Computed values

Crystal; Space group; Theory; Remark; Magnetization M [μ_B/atom]
ReB2-type ruthenium diboride; -; optB86b-vdW; -; 0.00
chalcopyrite ZnGeSb2; -; r2SCANh; -; 0.00
VMnSiO4; Imma, #74; r2SCAN+U; -; 0.00
RaHfSe3; Pnma; r2SCAN+rVV10; -; 0.00
Ga2Sc2Sr3BaO10; P1, #1; r2SCAN; -; 0.00
TcNb2Se; P4/nmm, #129; r2SCAN; -; 0.00
TaMnCo2; Fm-3m; r2SCAN; -; 1.50
2H-CuYO2; -; r2SCAN+U; -; 0.00
Al2Ge4O11; P-1, #2; r2SCAN+D4; -; 0.00
Sc2GeN; P63/mmc, #194; r2SCAN; -; 0.00
ZnRu2Te5; Imm2; r2SCAN+rVV10; -; 0.00
CdTe3; Im-3m; r2SCAN; -; 0.00
BeLiP; P63mc, #186; r2SCAN+rVV10; -; 0.00
MoPt2O4; R-3m, #166; r2SCAN; -; 0.00
magnesium germanium diphosphide (MgGeP2); I-42d, #122; HSE06; -; 0.00
FeLiK3H6; R-3c, #167; r2SCAN+rVV10; -; 0.00
Mg4Zr; P-6m2; r2SCAN; -; 0.00
larnite (C2S); -; r2SCAN; -; 0.00
TaTi2MgLiC2O3; P3m1, #156; r2SCAN; -; 0.00
Bi2Ge2O7; Fd-3m; HSE06; -; 0.00
IrRhSe3; R3c, #161; r2SCAN+rVV10; -; 0.00
ZnLaSi; P-6m2, #187; PBEsol; -; 0.00
GaZnYLaGeAsO2; R3m, #160; r2SCAN; -; 0.00
Ho3AsSeS; C2/m; r2SCAN+rVV10; 4f moments left out; 0.00